Computed values

According to r2SCAN with spin-orbit coupling, Pd3Sc2S6 (#229) has a r²SCAN spin-splitting energy ΔE at the VBM of 0.000 meV, a coefficient of the k-linear term in the valence-band-edge spin splitting calculated with r2SCAN of 0.00 eV Å, a relative weight of the Rashba component in the r2SCAN valence-band-edge spin texture of 0.00 %, a spin splitting at the bottom of the conduction band with the r2SCAN meta-GGA of 0.000 meV and a linear-in-k spin-splitting parameter of the conduction band edge from r²SCAN of 0.00 eV Å. At the r2SCAN with spin-orbit coupling level, BiTeF (#156) shows a r²SCAN spin-splitting energy ΔE at the VBM of 180 meV, a spin splitting at the bottom of the conduction band with the r2SCAN meta-GGA of 244 meV, a linear-in-k spin-splitting parameter of the conduction band edge from r²SCAN of 2.90 eV Å, a Rashba contribution to the spin texture at the conduction band edge (r2SCAN) of 100 % and a uniaxial spin fraction at the CB edge (r2SCAN) of 50 %.